With DFT-r2SCAN, we obtain for Ge₄Ni₁₅Rh in P4/mmm (remark: the magnetic order is undecided) a magnetization M of 0.26 Bohr magnetons per atom. With DFT-HSE06, we obtain for Li₂O₆SnTe in Pnn2 a magnetization M of 0.00 Bohr magnetons per atom.